HSE06 hybrid DFT run on ordered GeTe0.25Se0.75 in R3m, #160, Te 3d5/2 core electrons finished: binding energy below the valence band edge = 569.74 eV
r²SCAN + SOC run on cubic TiP2O7 in Pa-3, #205, hole carriers (remark: The holes are so heavy that they may hop rather than move in bands, which the calculation assumes) finished: 900 K Seebeck coefficient when doped to 1e+18 carriers per cubic centimeter = 872 μV/K, 900 K Seebeck coefficient when doped to 1e+19 carriers per cubic centimeter = 674 μV/K, 900 K Seebeck coefficient when doped to 1e+20 carriers per cubic centimeter = 476 μV/K, 900 K Seebeck coefficient when doped to 1e+21 carriers per cubic centimeter = 277 μV/K
r²SCAN+U run on Mg2MnAsO6 in P1 finished: rms displacement u_rms of Mg along [100] at T = 298 K = 0.067 Å, root-mean-square displacement of magnesium atoms along b at 298 K = 0.067 Å, rms vibrational amplitude of magnesium in the c direction at 298 K = 0.071 Å, rms displacement u_rms of Mn along [100] at T = 298 K = 0.055 Å, root-mean-square displacement of manganese atoms along b at 298 K = 0.058 Å, rms vibrational amplitude of manganese in the c direction at 298 K = 0.056 Å
r²SCAN+rVV10 run on As1 Ca4 N1 Te1 in Cmcm, #63, 300 K finished: κL ∥ a (within one 100 nm grain) = 1.6 W/m-K, b-axis lattice thermal conductivity of a single 100 nm grain = 0.74 W/m-K, lattice thermal conductivity κL of an individual 100 nm crystallite along the c axis = 1.8 W/m-K
r²SCAN+rVV10 and HSE06 run on Co(C2H8N2)(C2O4) in P-1, #2 finished: frequency of the highest polar LO mode = 3473 1/cm
r²SCAN+rVV10 run on Cs2 Pt3 S4 in Fmmm, #69, 300 K finished: frequency at 50% cumulative lattice thermal conductivity = 49 1/cm, frequency at 90% cumulative lattice thermal conductivity = 144 1/cm
HSE06 + SOC run on Cu2 Mo1 O4 in Fddd, #70, electrons as charge carriers finished: 900 K Seebeck coefficient when doped to 1e+18 carriers per cubic centimeter = -817 μV/K, 900 K Seebeck coefficient when doped to 1e+19 carriers per cubic centimeter = -618 μV/K, 900 K Seebeck coefficient when doped to 1e+20 carriers per cubic centimeter = -420 μV/K, 900 K Seebeck coefficient when doped to 1e+21 carriers per cubic centimeter = -224 μV/K
r²SCAN + SOC run on NaBaSbS3 in P21/c, electrons finished: 900 K Seebeck coefficient when doped to 1e+18 carriers per cubic centimeter = -675 μV/K, 900 K Seebeck coefficient when doped to 1e+19 carriers per cubic centimeter = -477 μV/K, 900 K Seebeck coefficient when doped to 1e+20 carriers per cubic centimeter = -280 μV/K, 900 K Seebeck coefficient when doped to 1e+21 carriers per cubic centimeter = -97 μV/K